Calculated properties

α-cristobalite SiO2(101) terminated by 4.9 non-geminal single silanol groups per nm², reaction O-Mo(NtBu)2(NMe2)* → O-Mo(NtBu)(NMe2)(NH)* + Me2C=CH2 (alkene elimination; following O-H* + Mo(NtBu)2(NMe2)2 → O-Mo(NtBu)2(NMe2)* + HNMe2; the grafted Mo is bonded to one O of the surface), periodic surface cell, 1.63 nm² | rev-vdW-DF2//r2SCAN+rVV10 (remark: not checked against measurements; a lower path may exist) | activation barrier (from an intermediate): 2.14 eV | reverse barrier (from an intermediate): 0.79 eV | overall barrier (largest rise from any state to a later one, desorption included): 2.15 eV
Si(100)-2×1:Cl, with a single Cl on every dimer atom, reaction Cl* + AsH3 → AsH2* + HCl, simulation cell cross-section 1.18 nm² | HSE06-D3(BJ)//r2SCAN+rVV10 (remark: r2SCAN+rVV10 missed its lab check on barriers) | activation barrier (from the adsorbed state): 1.01 eV | transition-state energy (relative to the separated reactants): 0.81 eV